1. Ba1 Bi1 In1 O6 Sr1 (Pc): r²SCAN computed Eg 1.12 eV
2. Ag1 O12 P3 Ti2 (R-3c): HSE computed Eg 3.88 eV
3. O4 Si1 V2 (Imma): r²SCAN computed Eg 1.30 eV
4. As2 Te3 Y4 (P-3m1): HSE computed Eg 0.54 eV
5. O16 Sb1 Sc1 Sn7 Ti3 (P2/m): HSE computed Eg 1.85 eV
6. Al1 As1 Ge2 O16 Ti4 (Pmma): HSE computed Eg 2.91 eV
7. Ba1 O7 W2 (P-3): HSE computed Eg 3.76 eV
8. alpha-quartz SiO2 (P3221): evGW0 computed Eg 10.14 eV [lab value: band gap 9.0 eV (quartz, approximate)]
9. Mg1 S4 Sb2 (C2/m): HSE computed Eg 2.09 eV
10. Cs3 P2 Ru4 Si2 Y1 (Cmcm): r²SCAN+rVV10 computed Eg 0.00 eV
11. Sr8Ag7Cu(AsO4)8 (Cmm2): r²SCANh computed Eg 1.86 eV
12. Ag1 Ca7 O16 Zn8 (Pmn21): r²SCANh computed Eg 1.20 eV